DFT results

With PBEsol+DMFT, we obtain for half-Heusler MgNiSb (space group F-43m, No. 216) a largest long-lived d-shell local moment in the paramagnetic state of 0.052 μB and a largest instantaneous d-shell magnetic moment of 0.903 μB.
Calculations on the (110) surface of MnCo2Al (space group Fm-3m) (6.0 Å film) with PBEsol+DMFT yield a largest long-lived d-shell local moment in the paramagnetic state of 3.481 μB and a largest instantaneous d-shell magnetic moment of 3.651 μB.
With PBEsol+DMFT, we obtain for a film, in (11-20) orientation, of PtPdNi2 (film thickness ~8 Å) a largest long-lived d-shell local moment in the paramagnetic state of 0.784 μB, a largest instantaneous d-shell magnetic moment of 1.051 μB and a mass enhancement m*/m of 2.538.
Calculations on Mn2Rh6B (space group Fm-3m) with PBEsol+DMFT yield a largest long-lived d-shell local moment in the paramagnetic state of 3.951 μB and a largest instantaneous d-shell magnetic moment of 4.064 μB.
Calculations on the (010) surface of Cu3Nb2O8 (space group P-1) (14.4 Å film) with PBEsol+DMFT (remark: not the ground state) yield a largest long-lived d-shell local moment in the paramagnetic state of 0.925 μB and a largest instantaneous d-shell magnetic moment of 1.367 μB.
Calculations on cubic Ag4MoWO8 (space group F-43m, No. 216) with PBEsol+DMFT yield a largest long-lived d-shell local moment in the paramagnetic state of 0.000 μB and a largest instantaneous d-shell magnetic moment of 1.567 μB.
With PBEsol+DMFT, we obtain for orthorhombic Sc2MnTeO8 (space group Cmmm, No. 65) a largest long-lived d-shell local moment in the paramagnetic state of 2.995 μB and a largest instantaneous d-shell magnetic moment of 3.189 μB.
With PBEsol+DMFT, we obtain for the (110) surface plane of tetragonal MnAl4 (space group I4/m, No. 87) (8.8-Å-thick slab) a largest long-lived d-shell local moment in the paramagnetic state of 1.996 μB and a largest instantaneous d-shell magnetic moment of 2.590 μB.
With PBEsol+DMFT, we obtain for the (010) surface plane of monoclinic TiAl5 (space group C2/m, No. 12) (4.3-Å-thick slab) a largest long-lived d-shell local moment in the paramagnetic state of 0.139 μB, a largest instantaneous d-shell magnetic moment of 1.649 μB and a mass enhancement m*/m of 1.090.
With PBEsol+DMFT, we obtain for tetragonal Ti2FeIr (space group P4/mmm, No. 123) a largest long-lived d-shell local moment in the paramagnetic state of 0.632 μB and a largest instantaneous d-shell magnetic moment of 1.774 μB.
With PBEsol+DMFT, we obtain for O substituting for N in Mn3N2 (space group P4/mmm) (1 in 16) a largest long-lived d-shell local moment in the paramagnetic state of 4.417 μB and a largest instantaneous d-shell magnetic moment of 4.487 μB.
With PBEsol+DMFT, we obtain for the neutral point defect As_Ru in tetragonal MnRu2As (space group P4/mmm, No. 123) (cell size N_atoms = 32) a largest long-lived d-shell local moment in the paramagnetic state of 3.440 μB and a largest instantaneous d-shell magnetic moment of 3.623 μB.
Calculations on the (001) surface plane of orthorhombic NiHfAs2 (space group Pnma, No. 62) (13.0-Å-thick slab) with PBEsol+DMFT yield a largest long-lived d-shell local moment in the paramagnetic state of 0.106 μB, a largest instantaneous d-shell magnetic moment of 1.011 μB and a mass enhancement m*/m of 1.125.
With PBEsol+DMFT, we obtain for orthorhombic ZrNb2VN4 (space group Pmm2, No. 25) a largest long-lived d-shell local moment in the paramagnetic state of 0.267 μB and a largest instantaneous d-shell magnetic moment of 1.721 μB.
Calculations on CaMnOS (space group Cmc21) with PBEsol+DMFT (remark: not the ground state) yield a largest long-lived d-shell local moment in the paramagnetic state of 4.786 μB and a largest instantaneous d-shell magnetic moment of 4.809 μB.
With PBEsol+DMFT, we obtain for LiTiRhPb (space group F-43m) a largest long-lived d-shell local moment in the paramagnetic state of 0.055 μB and a largest instantaneous d-shell magnetic moment of 1.639 μB.
Calculations on the neutral point defect V_Ni in tetragonal BaIrNiAs2 (space group I-4m2, No. 119) (cell size N_atoms = 25) with PBEsol+DMFT yield a largest long-lived d-shell local moment in the paramagnetic state of 0.133 μB and a largest instantaneous d-shell magnetic moment of 1.005 μB.
Calculations on the neutral point defect V_Ni in monoclinic BaFeNiP2 (space group C2, No. 5) (cell size N_atoms = 30) with PBEsol+DMFT yield a largest long-lived d-shell local moment in the paramagnetic state of 0.903 μB and a largest instantaneous d-shell magnetic moment of 1.941 μB.
With PBEsol+DMFT, we obtain for FePtNi3 (space group Cm) a largest long-lived d-shell local moment in the paramagnetic state of 2.375 μB and a largest instantaneous d-shell magnetic moment of 2.680 μB.
With PBEsol+DMFT, we obtain for the point defect In_Sn in cubic Rh6SnSb (space group Fm-3m, No. 225) (1 out of 4) a largest long-lived d-shell local moment in the paramagnetic state of 0.089 μB and a largest instantaneous d-shell magnetic moment of 1.234 μB.
With PBEsol+DMFT, we obtain for Pd substituting for Li in CsLi2BiBr6 (space group R-3) (1 in 6) a largest long-lived d-shell local moment in the paramagnetic state of 0.762 μB and a largest instantaneous d-shell magnetic moment of 0.900 μB.
With PBEsol+DMFT, we obtain for the point defect Ru_Pt in Cu3Au-type MnPt3 (1 out of 24) a largest long-lived d-shell local moment in the paramagnetic state of 3.941 μB and a largest instantaneous d-shell magnetic moment of 4.049 μB.
Calculations on the (110) surface plane of tetragonal Fe2HfF8 (space group I-42m, No. 121) (3.5-Å-thick slab) with PBEsol+DMFT yield a largest long-lived d-shell local moment in the paramagnetic state of 3.931 μB and a largest instantaneous d-shell magnetic moment of 3.940 μB.
With PBEsol+DMFT, we obtain for Si substituting for Al in MnAl (space group Pm-3m) (1 in 16) a largest long-lived d-shell local moment in the paramagnetic state of 2.395 μB and a largest instantaneous d-shell magnetic moment of 2.853 μB.